First-principles data

Q: What does r²SCAN give for the Al_i defect in cubic FeNi7 (Fm-3m) (remark: with one Ni atom pushed out of its site, with the framework broken)?
A: The E_bind (single Al interstitial) is -3.13 eV.

Task: estimate the r²SCAN result for a neutral Bi vacancy in BiInO3 (Pna21) (Bi-rich).
Answer: formation energy 5.48 eV

Task: estimate the r²SCAN result for the (11-22) surface of hexagonal ScPd6Si4 (P-6m2).
Answer: surface formation energy 1.43 J/m^2

Task: estimate the r²SCAN+rVV10 result for monoclinic Ca6Cd2O (C2/m).
Answer: cell volume per atom 27.5 Å³/atom

Task: estimate the HSE06 result for Bi2P4O13 (C2/c).
Answer: theoretical E_gap 6.33 eV

Task: estimate the r²SCAN result for Zr6FeTe2 (P-62m) (remark: the magnetic order is undecided).
Answer: total magnetic moment per atom 0.15 μB per atom

Q: What does HSE06 give for monoclinic Mg2Ge2As3P (C2)?
A: The theoretical min. direct gap is 1.77 eV, the density is 3.89 g/cm³ and the energy above the convex hull of competing phases is 13 meV per atom.

Task: estimate the r²SCAN result for the (110) surface of cubic Nb3Al2N (P4132).
Answer: surface formation energy 2.31 J/m^2

Task: estimate the r²SCAN result for tetragonal CaCo2B2 (I4/mmm).
Answer: cell volume per atom 12.4 Å³/atom

Task: estimate the r²SCAN result for Hf3AlC2 MAX phase.
Answer: density 10.65 g/cm³, energy above the convex hull of competing phases -1 meV per atom, energy of cohesion 7.22 eV/atom and density of states at the Fermi energy 0.22 per eV per atom
Measurements on it find a density of 10.65 g/cm³ (theoretical density from lattice parameters).

Q: What does r²SCAN+U+rVV10 give for triclinic ZnNi9O10 (P-1)?
A: The density is 6.86 g/cm³ and the energy above the convex hull of competing phases is 10 meV per atom.

Task: estimate the r²SCAN result for orthorhombic Cs12PdIr3F28 (Immm).
Answer: cell volume per atom 20.5 Å³/atom